With RPBE on r2SCAN+rVV10 geometries, we obtain for single Ta atom on freestanding pristine monolayer 1T-PtS2 (remark: not checked against measurements) an energy barrier for passing through the monolayer from the landing site of 2.65 eV.